CuPt-ordered Ga₂AsSb, neutral lithium in an interstitial position, simulation box of 52 atoms by DFT (PBE) (remark: doubtful) -> DOS within ~0.4 eV of EF 0.077 states/eV per atom
tetragonal Sr₂AsH in P4/mmm, tetragonal by DFT (PBE) -> DOS within ~0.4 eV of EF 0.060 states/eV per atom
hexagonal MoVTe₄ in P6̄m2, hexagonal by rev-vdW-DF2 -> DOS within ~0.4 eV of EF 0.365 states/eV per atom, degree of spin polarisation around EF -17.34 %, maximum site-projected spin moment 0.843 Bohr magnetons
Al2Cd in I4/mmm, neutral Cd vacancy, 27-atom cell by DFT (PBEsol) -> DOS within ~0.4 eV of EF 0.428 states/eV per atom
monoclinic Ta₄NbMoC₆ in Cm, monoclinic by DFT (r2SCAN) -> DOS within ~0.4 eV of EF 0.325 states/eV per atom
orthorhombic Au₂In₂SnSb in Pmm2, orthorhombic, zinc-for-indium substitution (site 1 of 4), 1 out of 8 by LAK -> DOS within ~0.4 eV of EF 0.315 states/eV per atom
tetragonal SnGe₃ in P4̄m2, tetragonal, neutral germanium antisite on the tin site, simulation box of 32 atoms by DFT (PBEsol) -> DOS within ~0.4 eV of EF 0.070 states/eV per atom
NbNiAl2 in I-4m2, Si substituting for Al (site 2 of 2), 1 in 18 by DFT (r2SCAN) -> DOS within ~0.4 eV of EF 0.783 states/eV per atom